Simulation summary

Hg2Zn3SeTe4(11-20) (space group R3m, #160), 8.7-Å-thick slab
functional: r2SCAN
ionization energy: 5.4 eV

SrCa2Ga2 (space group I4/mmm), (100) surface, 14.5 Å film
functional: SCAN+rVV10
remark: doubtful: it includes the strain energy of another functional's geometry
surface energy: 0.6 J/m2